DFT results

crystal; symmetry; system; functional; residual resistivity [μΩ cm]; residual resistivity per defect concentration [μΩ cm per % of sites]
ruthenium aluminide (RuAl); Pm3̄m, cubic; randomly distributed Ar_Ru substitutional defects, Ru-site fraction 6%, overall site fraction 2.8/100, no phonons, direction-averaged; LDA + Kubo-Greenwood on PBEsol geometries; 43.8; 15